In experiments on CaLa4Si3O13 (P63/m), the refractive index is 1.857 (single crystal, in the basal plane, Nd-doped laser crystal). According to r²SCAN, CaLa4Si3O13 [P63] has an electronic permittivity of 3.54, an ionic permittivity of 13.7, a refractive index of 1.88, a birefringence of 0.021, a reflectance below the gap of 0.093 and an electronic polarisability of 31.5 Å³ per formula unit.
According to r²SCAN, KPrF4 [Pnma] has a rms displacement at 298 K (F, a) of 0.105 Å, a rms displacement at 298 K (F, b) of 0.100 Å and a rms displacement at 298 K (F, c) of 0.105 Å.
At the r2SCAN + SOC level, holes in tetragonal lead tellurite shows a Seebeck coefficient at 900 K (doping 1e+18 per cm³) of 815 μV/K, a Seebeck coefficient at 900 K (doping 1e+19 per cm³) of 617 μV/K, a Seebeck coefficient at 900 K (doping 1e+20 per cm³) of 418 μV/K and a Seebeck coefficient at 900 K (doping 1e+21 per cm³) of 219 μV/K.
According to r²SCAN, wollastonite-2M (calcium metasilicate) has an electron Frohlich coupling of 2.36, an electron polaron binding of 167 meV, an electron polaron mass of 0.80 m_e and a mean longitudinal polar phonon of 68 meV.
According to HSE, the XPS Zn 2p3/2 signal of BaZnO2 (barium zincate) [P3121] has a binding energy from the valence band top of 1016.43 eV.
According to r²SCAN, LaAg2IrO6 [P21/c] (remark: has imaginary modes; without LO-TO splitting) has a highest zone-center phonon frequency of 713 cm⁻¹.
According to r²SCAN, Cu4Ga3AlSe8 [P1] (remark: signs depend on the cell's orientation) has a Pockels coefficient (r52) of 1.61 pm/V, a Pockels coefficient (r22) of 0.12 pm/V, a Pockels coefficient (r12) of -0.12 pm/V, a Pockels coefficient (r61) of -0.12 pm/V, a Pockels coefficient (r33) of -0.11 pm/V and a Pockels coefficient (r42) of 0.09 pm/V.
At the r²SCAN level, CaCu(AsO4)(OH) [P212121] (at 300 K) shows a cubic forces at classical thermal displacements percent of harmonic of 18, a four phonon percent of heat carrying phonons scattering of 8 and a tunnelling percent of conductivity of 17.
According to r²SCAN, SrAgScSe3 [P21/m] has an electron Frohlich coupling of 1.46, an electron polaron binding of 39 meV, an electron polaron mass of 0.76 m_e, a hole Frohlich coupling of 1.58, a hole polaron binding of 42 meV and a hole polaron mass of 0.81 m_e.
According to r²SCAN, NaSr3TaO6 [R-3c] has a vibrational free energy (50 K) of 53 meV/atom, a vibrational free energy (100 K) of 51 meV/atom, a vibrational free energy (200 K) of 39 meV/atom, a vibrational free energy (298 K) of 18 meV/atom, a vibrational free energy (600 K) of -84 meV/atom and a vibrational free energy (1000 K) of -276 meV/atom.
At the r²SCAN level, HfNb3O6 [R-3] shows a nearest neighbours (Hf–O) of 2.01 Å and a nearest neighbours (Nb–O) of 2.04 Å.
According to HSE06 + SOC, holes in ScGeSe3 [Cmc21] has a highest power factor over relaxation time (300 K) of 0.097 ×10¹⁰ W/(m K² s), a highest power factor over relaxation time (600 K) of 0.16 ×10¹⁰ W/(m K² s) and a highest power factor over relaxation time (900 K) of 0.12 ×10¹⁰ W/(m K² s).